IrNi (space group P4/mmm) | PET-OMat-S (machine-learned potential) | formation energy per atom 0.05 eV per atom
YScAlN<sub>3</sub> (space group P3m1) | PET-OMat-S (machine-learned potential) | formation energy per atom -1.52 eV per atom